Computed values

Within DFT (PBEsol), the (100) surface of rutile VO2 in P42/mnm (11.3 Å film) is found to have a surface energy σ of 0.69 J m⁻². WGeSi(100) in I4mm (6.5 Å thick film) was studied in PET-OMat-S (machine-learned potential), where its surface energy σ equals 2.19 J m⁻². Within PET-OMat-S (machine-learned potential), the (001) surface plane of cesium silver chloride (CsAgCl$_2$) in Cmcm (8.7 Å thick film) is found to have a surface energy σ of 0.11 J m⁻². Within DFT (PBE), the (110) surface of CrTiCN in P4/mmm (4.2 Å film) (remark: doubtful: it includes the strain energy of another functional's geometry) is found to have a surface energy σ of 1.26 J m⁻².